We ran r2SCAN meta-GGA on HoNiSn (Pnma) and found that its enthalpy of formation is -0.71 eV per atom.

When hedenbergite (CaFeSi2O6) is calculated with r2SCAN meta-GGA, the enthalpy of formation is -2.80 eV per atom. When it is measured, the formation enthalpy is -2838.8 kJ/mol (hedenbergite, 298 K).

When KLiZnO2 (C2/m) is calculated with r2SCAN+rVV10, the enthalpy of formation is -1.75 eV per atom.

We ran r2SCAN meta-GGA on SrLaMnNbO6 (Pc) and found that its enthalpy of formation is -3.10 eV per atom.